Computed values

the reaction Ru(C6H6)(chd)* → Ru(cyclo[CH2CHCHCHCHCH])(C6H6)* + H* on Ru(10-15) precovered with 5.9 CO per nm² (1.69 nm² cell, chd: 1,3-cyclohexadiene) was studied in optB88-vdW//rev-vdW-DF2 (remark: the same calculation in rev-vdW-DF2 missed its lab check on clean surfaces' barriers; any barrier to entering the layer is left out), where its TS energy vs. gas-phase reactant equals -3.23 eV.
CH₃OH* → CH₂OH* + H* on Mo(110) already carrying 1.7 × 10¹⁴ C₆H₆/cm² (lateral cell area: 1.75 nm²) was studied in RPBE//rev-vdW-DF2 (remark: any barrier to entering the layer is left out), where its TS energy vs. gas-phase reactant equals 0.90 eV.
the dissociation of adsorbed N₂H₄ into adsorbed NH₂NH and H on Rh(211) at an EtCp precoverage of 1.7 nm⁻² (lateral cell area: 1.78 nm²) was studied in rev-vdW-DF2 (remark: this method missed its lab check on clean surfaces' barriers; any barrier to entering the layer is left out), where its TS energy vs. gas-phase reactant equals -0.79 eV.
Within optB88-vdW//rev-vdW-DF2, the reaction Ir(CH2CHCH2)3* → Ir(CH2CHCH2)2(CH2CCH2)* + H* on Ir(111) precovered with 1.9 CH2CHCH2 per nm² (1.61 nm² cell) (remark: the same calculation in rev-vdW-DF2 missed its lab check on clean surfaces' barriers; any barrier to entering the layer is left out) is found to have a TS energy vs. gas-phase reactant of -0.66 eV.